Calculated properties

With HISS, we obtain for the (010) face of CdZn4Se2Te3 (space group #8) (8.5-Å-thick slab) an electron affinity of 3.35 eV. Calculations on an ultrathin sheet of Sc2S2BrI (space group #25) (2-layer slab) with r²SCAN+rVV10 (remark: doubtful) yield an electron affinity of 4.29 eV. Calculations on the (010) face of Ge2STe (space group #11) (10.0-Å-thick slab) with r²SCAN yield an electron affinity of 4.05 eV. Calculations on a sheet of NiO2 with HISS yield an electron affinity of 6.66 eV. Calculations on the (001) surface of ZnAs2 (space group P21/c) (3.9 Å film) with HSE12 yield an electron affinity of 4.33 eV. With r²SCAN, we obtain for the (11-20) face of Cd3Zn2SeTe4 (space group #160) (4.4-Å-thick slab) an electron affinity of 3.25 eV. With LDA, we obtain for the (11-20) face of AlGeP (space group #156) (7.8-Å-thick slab) an electron affinity of 4.63 eV. With HSE06, we obtain for the (100) face of SrB2C2 (space group #127) (10.8-Å-thick slab) an electron affinity of 3.58 eV.